am-Ga2O3, O atom (bonded to 3 Ga; 2.31 Å from the defect) at an O vacancy holding one H (charge -1; as H on metal; the missing O was bonded to 4 Ga; nearest metals Ga at 1.9 Å, Ga at 2.1 Å, Ga at 2.2 Å, Ga at 2.3 Å and Ga at 3.2 Å) | r2SCAN (remark: not checked against measurements; a learned potential made the glass; metals trap two of the electrons, and in HSE06 such forms are almost never as stable as charge +1; without the cell's charged background, about 0.2 eV higher per unit of positive charge; with the core hole its sign may differ) | O 1s binding energy shift in the initial-state approximation, relative to the O mean in the pristine film: -0.11 eV | initial-state O 1s core-level binding energy shift relative to the same atom in the defect-free structure: 0.64 eV
hafnium mononitride in Fm-3m, no. 225, Au_{Hf} defect | r2SCAN (remark: not checked against measurements) | solution energy of Au relative to bulk Au and bulk Hf: 5.85 eV
decomposition of chemisorbed or physisorbed Al(CH3)BrCl to surface-bound Al(CH3)Cl and Br on Al/Sc-terminated Al3Sc(111) | r2SCAN+rVV10//rev-vdW-DF2 (remark: the same calculation in rev-vdW-DF2 missed its lab check) | forward barrier Ea,fwd, referenced to the adsorbed reactant: 0.12 eV | apparent activation energy relative to the gas-phase reactant: -1.80 eV
decomposition of chemisorbed or physisorbed CH2NCH2 to surface-bound CH2NCH and H on Al/Co-terminated CoAl(110) | optB88-vdW//rev-vdW-DF2 (remark: the same calculation in rev-vdW-DF2 missed its lab check) | forward barrier Ea,fwd, referenced to the adsorbed reactant: 0.64 eV
an isolated pair of neutral C and Ca atoms, lowest electronic state found, head-on collision, by centre-of-mass energy | scalar-relativistic Hartree-Fock (remark: not checked against measurements) | r_min(E = 1 eV): 1.732 Å | r_min(E = 3 eV): 1.612 Å | r_min(E = 10 eV): 1.256 Å | r_min(E = 30 eV): 0.969 Å | r_min(E = 100 eV): 0.735 Å | r_min(E = 300 eV): 0.525 Å
SiH2Cl* ⟶ SiHCl* + H* at the Si-terminated (011) facet of RhSi (MnP structure type, lattice constants b < a < c) | RPBE//rev-vdW-DF2 (remark: not checked against measurements) | ΔE_rxn (species adsorbed separately): -0.14 eV
electron-attachment-induced cleavage of vapor-phase MoF5(NCO) into neutral MoF4(NCO) and the atomic fluorine anion | r2SCAN-D4//ωB97X-D3(BJ) (remark: not checked against measurements) | thermochemical threshold at 0 K: 0.78 eV
amorphous In-Ga-Zn oxide (In:Ga:Zn = 10:1:1), Ga atom (bonded to 4 O at 1.81 to 1.88 Å), defect-free, quenched sample 1 | r2SCAN with semicore states (remark: such values missed their lab check; a learned potential made the glass; the sign means little, as η is near 1) | C_Q (e²qQ/h) of ⁷¹Ga: 16.2 MHz
rhombohedral lanthanum aluminum oxide in R-3c, no. 167, Cu_{Al} defect, lowest-energy configuration for each charge state | HSE06 (remark: rough, as the host's stress is far from linear; not checked against measurements) | shift per unit pressure of the (-1/-2) defect level measured from the valence band edge, ET − EV: 40 meV/GPa | pressure coefficient of the (-1/-2) transition level relative to the conduction band, as depth below the CBM: -49 meV/GPa
amorphous SiBCN with 8% H (modelled as Si28B24N54C8H10), reaction B-N + HF → B-F + H-N of one molecule with one B-N bond, at one 1.51 Å bond picked as typical, with the attacked B bonded to 2 N and 1 C, and the leaving N to 1 B and 2 Si at angles of 124° and 140° to the bond | r2SCAN on r2SCAN+rVV10 geometries (remark: not checked against measurements; the glass is a bond-switching model; this glass's gap and easiest reactions may be those of defects) | encounter complex energy relative to the infinitely separated molecule and glass: 0.42 eV
clean W(110), pentakis(dimethylamido)tantalum adsorbed on a full inhibitor layer of bis(dimethylamino)dimethylsilane (bound by SiMe2(NMe2)2 → SiC4H12N* + C2H6N*; 1.3 per nm²), 1.48 nm² supercell | optB88-vdW//r2SCAN+rVV10 (remark: not checked against measurements) | molecular adsorption energy (negative if bound): -0.91 eV
(2,4-dimethylpentadienyl)(ethylcyclopentadienyl)ruthenium adsorbed on Si0.5Ge0.5(100)-(2×1), with one H on each dimer atom, molecular adsorbate, areal density 0.82 nm⁻² | r2SCAN+rVV10 (remark: not checked against measurements; one random arrangement of the alloy) | adsorption energy E_ads (negative = exothermic): -0.61 eV
H interstitial in amorphous In-Ga-O (In:Ga = 1:5), N = 180 atoms, sample 7 | HISS + transition-state theory with r2SCAN prefactors (remark: a learned potential made the glass; the activation energy is too high, to judge by measurements) | activation energy for defect diffusion (charge +1, 100–400 °C): 1.53 eV | log D0 (base 10, D0 in cm²/s) from the Arrhenius relation D = D0 exp(-Ea/kT), q = +1, 100 to 400 °C: -0.7
O vacancy with added H near the amorphous SiO2/amorphous InGaZnO4 interface (model 2), 3.4 Å from interface 2 on the amorphous InGaZnO4 side | TASK (remark: one site in one model; a metastable level in HSE06; the glass itself may hold the carrier; the passivant doesn't stay bonded at the defect; includes a wider rearrangement of the stack; the same calculation in HSE06 missed its lab check) | +2/+1 CTL referenced to the VBM of amorphous InGaZnO4: 0.92 eV
gold in Fm-3m, no. 225, Cu_{Au} defect | r2SCAN | ΔV_rel, 216-site supercell: -5.4 Å³ | distance from the point-defect atom to the closest gold atom: 2.86 Å | Bader charge of the Cu defect atom: 0.44 e
clean c(4×4)α-reconstructed GaAs(001) surface, reaction AsH3(g) → AsH2* + H* (dissociative adsorption; AsH2 goes to the Ga atom and H to the As atom) at the two atoms of one dimer (bare Ga and bare As), at the center dimer of a dimer block, 1.28 nm² supercell | r2SCAN+rVV10 | d_As-Ga (new bond, final state): 2.42 Å | d_H-As (new bond, final state): 1.51 Å
CCHCHCHCHCC* + O* → CCHCHCCHCC* + OH* on Ru(10-15) | rev-vdW-DF2 (remark: this method missed its lab check; the barrier may be far too high, as the path may not begin at the reactant's lowest pose) | reaction barrier referenced to the separately adsorbed reactants: 1.59 eV
single Mo atom adsorbed on the Cu(111) surface at a biaxial tensile strain of 3% | PBEsol (remark: not checked against measurements) | minimum activation energy for surface diffusion by hopping: 0.018 eV
reactant complex of the gas-phase abstraction Al(CH3CH(CH3)O)(CH3)2 + OH → Al(CH3C(CH3)O)(CH3)2 + H2O, doublet state | ωB97M-V//ωB97X-D3(BJ) (remark: not checked against measurements) | H(298 K) − ΣH(free reactants, 298 K): -211.9 kJ mol⁻¹
reaction MoHCp(CO)* → MoH(CO)* + (Cp)* on Mo(110) | RPBE//rev-vdW-DF2 (remark: the barrier may be too low, as DFT didn't follow the whole path; a much lower path may exist) | forward barrier Ea,fwd, referenced to the adsorbed reactant: 2.10 eV
β-Si3N4(0001) surface with 6.0 NH2 and 6.0 NH groups per nm², Al atom (bonded to C and 2 Cl, and to N of the surface) of intact adsorbed AlMeCl2, surface concentration Γ = 0.67 nm⁻² | r2SCAN ΔSCF on r2SCAN+rVV10 geometries (remark: its lab check passed, but had no case like this; its calibration, in a metal, may not carry over) | Al 2p3/2 XPS binding energy referred to the vacuum level of the surface before adsorption and calibrated to a single measured peak: 78.01 eV
single gas-phase pair of neutral Si and Bi atoms, energies in the center-of-mass system, collision at zero impact parameter, lowest state found | scalar-relativistic ωB97M-V (remark: not checked against measurements; lacks spin-orbit coupling, which matters here) | r_min(E = 1 eV): 1.872 Å | r_min(E = 3 eV): 1.787 Å | r_min(E = 10 eV): 1.612 Å | r_min(E = 30 eV): 1.378 Å | r_min(E = 100 eV): 1.086 Å
reaction InHFCl(g) + e⁻ → InHCl⁺(g) + F(g) + 2e⁻ | r2SCAN-D4//ωB97X-D3(BJ) (remark: not checked against measurements) | thermochemical threshold at 0 K: 12.23 eV
amorphous 1:1:4 indium-gallium-zinc oxide, O atom (bonded to 3 Zn at 1.87 to 1.96 Å), sample 2, generated by quenching, no defect introduced | HSE06 on r2SCAN geometries (remark: such values missed their lab check; a learned potential made the glass) | electric quadrupole coupling constant C_Q of the O-17 nucleus: 3.35 MHz
gas-phase dissociation SnCl3(NHtBu) → SnCl2(NHtBu) + Cl | r2SCAN-D4//ωB97X-D3(BJ) (remark: not checked against measurements) | BDE(0 K): 3.42 eV
indium zinc oxide (amorphous, 1 In per 1 Zn), Zn atom (with a share of the trapped electrons; neighbours O at 1.93, 1.95 and 2.02 Å; nearest metal In at 2.64 Å; 2.88 Å from the defect) at interstitial H (charge -1; as a hydroxyl; nearest metals Zn at 2.4 Å, Zn at 2.6 Å, Zn at 2.7 Å, Zn at 2.7 Å and Zn at 2.9 Å) | HSE06 ΔSCF on r2SCAN geometries (remark: not checked against measurements; a learned potential made the glass; it may ionize in a larger cell; metals trap two of the electrons, and in HSE06 such forms are almost never as stable as charge +1; includes a lasting rearrangement of the glass; without the cell's charged background, about 0.2 eV higher per unit of positive charge) | ΔBE(Zn 2p) relative to the Zn mean in the defect-free film: -0.42 eV
fluorinated m-HfO2(001) with 7.6 bridging F/nm², Cl atom (bonded to Hf, and to Hf of the surface; one of 2 alike) of intact adsorbed HfCl4, surface concentration Γ = 0.95 nm⁻² | r2SCAN on r2SCAN+rVV10 geometries (remark: one of several forms of this termination; the surface is metastable, as it has a lower form) | Bader charge on Cl in the ground state: -0.62 e | Bader charge on core-ionised Cl, counting the hole's positive charge: 0.07 e | Bader electrons gained by the adsorbate upon core-hole creation (overestimates the charge transfer): 0.18
amorphous SiO2 with 4.1 OH/nm², reaction O-H* + GaCl3 → O-GaCl2* + HCl, 1.45 nm² supercell | r2SCAN+rVV10 (remark: one patch of a glass that a learned potential made; the reference surface relaxed to a lower form; the slab has a lower form) | Bader charge on the reacting Ga atom in the transition state: 1.79 e | Bader charge on the reacting Cl atom in the transition state: -0.48 e
a 2-atom Co cluster on Si(111), with one CH3 on each top Si atom, unreacted with the surface | rev-vdW-DF2 (remark: the same calculation in r2SCAN+rVV10 missed its lab check; may include a change of the surface itself; an atom lies within the surface; a much lower form may have been missed; the flat form isn't level) | energy of the heaped or upright form less the flat-lying form: 4.53 eV
wurtzite GaN with Sc on 16.7% of the cation sites, with the dopants confined to every second basal plane, stress-free, Ga40Sc8N48 cell, uniform polarization reversal through the layered hexagonal structure | r2SCAN+rVV10 (remark: not checked against measurements) | ferroelectric switching barrier: 344.5 meV per formula unit | end-point energy difference of the switching path (final minus initial) at fixed dopant arrangement: 0.2 meV per formula unit
amorphous 3:2:1 indium-gallium-zinc oxide, Ga atom (neighbours O at 1.80, 1.80 and 1.87 Å; nearest metal In at 2.99 Å; 2.08 Å from the defect) at an O vacancy (charge +1; the missing O was bonded to 1 In and 2 Ga; nearest metals Ga at 1.8 Å, Ga at 2.1 Å, In at 2.6 Å, Ga at 3.3 Å and Zn at 3.6 Å) | r2SCAN (remark: a learned potential made the glass; it may ionize in a larger cell; this form is never the stable one in HSE06) | local s spin magnetization inside the PAW sphere: 0.018 electrons | l = 1 projected spin population in the atom's PAW augmentation sphere: 0.023 electrons | d-projected spin population within the atomic PAW sphere: 0.008 electrons
gadolinium-doped GaN, hexagonal BN-like polymorph with planarity enforced, 16.7% cation-site doping, epitaxially strained to the (0001) plane of the wurtzite phase at -1% biaxial strain, single Ga40Gd8N48 SQS | r2SCAN+rVV10 | CN_eff(Ga): 3.2 | mean bond length around Ga: 1.859 Å | CN_eff(Gd): 4.1 | mean bond length around Gd: 2.222 Å | CN_eff(N): 2.8 | mean bond length around N: 1.872 Å